DFT results

When MoNbN2(11-20) (P-6m2, hexagonal) (5.9 Å thick film) is calculated with PET-OMAD-S (machine-learned potential), the surface energy is 1.91 J m-2. We ran SevenNet-0 (machine-learned potential) on the (001) surface of Mg2ZnO3 (Immm) (4.5 Å film) and found that its surface energy is 2.16 J m-2. We ran RPBE+D3 on Cu3Au-type Au3Li(111) (4.6 Å thick film) (remark: doubtful: it includes the strain energy of another functional's geometry) and found that its surface energy is 1.32 J m-2. We ran CHGNet 0.3.0 (machine-learned potential) on ordered Mg0.75Zn0.25O(110) (P4/mmm, tetragonal) (4.2 Å thick film) and found that its surface energy is 0.73 J m-2. When Cd3SSe2(010) (Imm2, orthorhombic) (19.1 Å thick film) is calculated with CHGNet 0.3.0 (machine-learned potential), the surface energy is 0.15 J m-2. When ordered ZnSe0.8Te0.2(100) (I-4m2, tetragonal) (4.1 Å thick film) is calculated with DFT (PBE), the surface energy is 0.22 J m-2. We ran PET-OMAD-S (machine-learned potential) on ordered In0.5Al0.5As0.5Sb0.5(11-20) (P3m1, trigonal) (6.5 Å thick film) and found that its surface energy is 0.53 J m-2. When Al2NP(11-20) (P3m1, trigonal) (5.2 Å thick film) is calculated with r2SCAN meta-GGA (remark: doubtful: it includes the strain energy of another functional's geometry), the surface energy is 0.80 J m-2. When ZrGeSb(101) (P4/nmm, tetragonal) (10.4 Å thick film) is calculated with MACE-MPA-0 (machine-learned potential), the surface energy is 1.05 J m-2. We ran DFT (PBEsol) on GaRhNb2(110) (Pmmm, orthorhombic) (6.9 Å thick film) and found that its surface energy is 2.02 J m-2. When Ni2RuSi6(001) (Immm, orthorhombic) (11.7 Å thick film) is calculated with DFT (PBE), the surface energy is 1.57 J m-2. When GaIn2As3(11-20) (P3m1, trigonal) (4.2 Å thick film) is calculated with DFT (PBEsol), the surface energy is 0.46 J m-2. We ran r2SCAN meta-GGA on Al2In2N3P(010) (Cm, monoclinic) (5.3 Å thick film) and found that its surface energy is 1.23 J m-2. When SnCs2Br2I4(101) (I4/mmm, tetragonal) (13.6 Å thick film) is calculated with vdW-DF2 (remark: doubtful: it includes the strain energy of another functional's geometry), the surface energy is 0.16 J m-2. We ran PBEsol+D3(BJ) on zinc-blende gallium phosphide(110) (F-43m, cubic) (13.5 Å thick film) and found that its surface energy is 1.16 J m-2. In the lab, it shows a surface energy of 1.9 J/m² (zinc-blende, (110) face). When InBAlAs3(100) (Imm2, orthorhombic) (5.7 Å thick film) is calculated with r2SCAN meta-GGA, the surface energy is 0.71 J m-2. When the (11-20) surface of NiTeSe (P3m1) (7.4 Å film) is calculated with DFT (PBEsol), the surface energy is 0.79 J m-2. We ran MACE-MPA-0 (machine-learned potential) on Co3Si(0001) (P63/mmc, hexagonal) (7.9 Å thick film) and found that its surface energy is 2.06 J m-2. When SnSi2C3(100) (Imm2, orthorhombic) (8.1 Å thick film) is calculated with DFT (PBE), the surface energy is 2.31 J m-2. We ran DFT (PBE) on CuCo3(111) (Pm-3m, cubic) (4.1 Å thick film) and found that its surface energy is 1.78 J m-2. When Hf2LaKO6(100) (I-42m, tetragonal) (11.4 Å thick film) is calculated with SevenNet-0 (machine-learned potential), the surface energy is 1.02 J m-2. We ran SevenNet-0 (machine-learned potential) on WV(010) (Cmmm, orthorhombic) (11.0 Å thick film) and found that its surface energy is 3.73 J m-2. We ran r2SCAN+SOC on ReTa(100) (Cmmm, orthorhombic) (11.0 Å thick film) (remark: doubtful: it includes the strain energy of another functional's geometry) and found that its surface energy is 3.76 J m-2. We ran DFT (PBEsol) on Al2In2N3As(010) (Cm, monoclinic) (8.8 Å thick film) and found that its surface energy is 0.88 J m-2. When L21 NiCo2Ge(110) (7.9 Å thick film) is calculated with PET-OMat-S (machine-learned potential), the surface energy is 1.67 J m-2. When Co2AgNaO4(010) (C2/m, monoclinic) (4.3 Å thick film) is calculated with PET-MAD-S 1.6 (machine-learned potential), the surface energy is 1.78 J m-2. We ran rev-vdW-DF2 on Pt2YSi2(100) (P4/nmm, tetragonal) (8.4 Å thick film) (remark: doubtful: it includes the strain energy of another functional's geometry) and found that its surface energy is 1.54 J m-2. We ran DFT (PBEsol) on Nb3Te4(0001) (P63/m, hexagonal) (5.4 Å thick film) and found that its surface energy is 0.88 J m-2. When Fe5Mn(100) (P2/m, monoclinic) (4.8 Å thick film) is calculated with r2SCAN meta-GGA (remark: doubtful: it includes the strain energy of another functional's geometry), the surface energy is 2.93 J m-2. When the (100) surface of Al2PAs (Pmn21) (3.9 Å film) is calculated with DFT-LDA (remark: doubtful: it includes the strain energy of another functional's geometry), the surface energy is 0.81 J m-2. We ran EAM (force field) on B2 FeCo(110) (Pm-3m, cubic) (12.1 Å thick film) and found that its surface energy is 1.75 J m-2. We ran DFT (PBE) on the (010) surface of BiSb3Se3Te3 (Cm) (6.3 Å film) and found that its surface energy is 0.35 J m-2.